DFT results

alpha-Al$_{2}$O$_{3}$ in R$\bar{3}$c, #167, substitutional Sc on the Al site, charge -1, spin 1/2, about C1 symmetry, nucleus: O with 3 Al at 1.81 to 1.95 Å and 1 Sc at 2.19 Å, 2.19 Å from the atom with the most spin, the 2nd highest in isotropic coupling's size of 3 such by r2SCAN on HSE06 geometries (remark: in a test radical the isotropic part was over 25% off the all-electron value) -> isotropic ¹⁷O hyperfine constant A$_{iso}$ -14.6 MHz, axial component of the ¹⁷O hyperfine tensor, (A∥ − A$_{iso}$)/2 -1.45 MHz
monoclinic HfO2 in P21/c, Ir on Hf's site, charge 0, spin 1/2, about C1 symmetry, nucleus: O with 1 Ir at 2.13 Å and 3 Hf at 2.17 to 2.32 Å, 2.13 Å from the atom with the most spin by HSE06 -> isotropic ¹⁷O hyperfine constant A$_{iso}$ -6.07 MHz, axial component of the ¹⁷O hyperfine tensor, (A∥ − A$_{iso}$)/2 -3.41 MHz, ¹⁷O NQCC -4.21 MHz, EFG asymmetry parameter η 0.22, net spin within the atom's Voronoi cell 0.017 electrons, s-projected spin magnetization within the atom's PAW sphere 0.001 electrons
monoclinic ZrO$_{2}$ in P2$_{1}$/c, #14, substitutional Ti on the Zr site next to substitutional Ga on the Zr site, charge 0, spin 1/2, about C1 symmetry, nucleus: O with 1 Ga at 1.99 Å and 3 Zr at 2.22 to 2.40 Å, 2.59 Å from the atom with the most spin by HSE06 (remark: a lower, rearranged state exists) -> isotropic ¹⁷O hyperfine constant A$_{iso}$ -9.71 MHz, axial component of the ¹⁷O hyperfine tensor, (A∥ − A$_{iso}$)/2 -9.11 MHz, ¹⁷O NQCC -2.81 MHz, EFG asymmetry parameter η 0.52, net spin within the atom's Voronoi cell 0.051 electrons, s-projected spin magnetization within the atom's PAW sphere 0.002 electrons
ordered Hf$_{0.5}$Zr$_{0.5}$O$_{2}$ in Pc, #7, substitutional Ta on the Hf site next to substitutional Sr on the Hf site, polar orthorhombic phase, Hf and Zr in alternate (001) planes, charge -2, spin 1/2, about C1 symmetry, nucleus: O with 1 Ta at 2.04 Å, 1 Zr at 2.13 Å and 1 Hf at 2.14 Å, 2.04 Å from the atom with the most spin by DD-PBE0 on HSE06 geometries -> isotropic ¹⁷O hyperfine constant A$_{iso}$ 3.77 MHz, axial component of the ¹⁷O hyperfine tensor, (A∥ − A$_{iso}$)/2 -3.69 MHz, ¹⁷O NQCC 2.48 MHz, net spin within the atom's Voronoi cell 0.042 electrons